Computed values

Q: What does DD-r2SCAN give for a substitutional nitrogen impurity at the oxygen site (N_{O}) in monoclinic hafnium dioxide [P2₁/c, no. 14] (O site, CN = 3 (Hf), d_avg = 2.08 Å, M = 1 μB (q = +2), 0 μB (q = +1), metastable at q = +2) (remark: one charge is never the lowest (negative U); the host also self-traps holes; such values missed their lab check)?
A: The Eem for hole capture at q = +1 (vertical, if radiative) is 0.67 eV and the vertical optical transition energy for hole ionization at q = +2 is 3.48 eV.

Task: estimate the DFT-HSE06 result for S on Si's site next to Sn on Si's site in diamond cubic Si [Fd-3m] (net spin 0 μB at charge +2 and 1 μB at charge +1) (remark: such energies were too low in their lab check).
Answer: classical (Franck-Condon) emission energy for radiative electron capture at charge +2 0.50 eV, vertical optical transition energy for electron ionization at q = +1 0.56 eV, Eem for hole capture at q = +1 (vertical, if radiative) 0.57 eV and vertical optical transition energy for hole ionization at q = +2 0.64 eV

Q: What does DFT-r2SCAN give for interstitial Rh in β-Si3N4 [P63/m] (net spin 1 μB at charge 0 and 0 μB at charge -1) (remark: such energies were too low in their lab check)?
A: The classical (Franck-Condon) emission energy for radiative electron capture at charge 0 is 0.72 eV, the vertical optical transition energy for electron ionization at q = -1 is 2.94 eV, the Eem for hole capture at q = -1 (vertical, if radiative) is 2.05 eV and the vertical optical transition energy for hole ionization at q = 0 is 4.27 eV.